MnVO$_{4}$ (Cmmm, No. 65)
functional: r²SCAN
V/N: 9.5 Å³/atom